anti-CdI2-type Ti2O / r2SCAN+SOC / DOS near E_F (about ±0.4 eV): 0.356 states/eV per atom
CrIr2 (#189) / optB86b-vdW / DOS near E_F (about ±0.4 eV): 0.976 states/eV per atom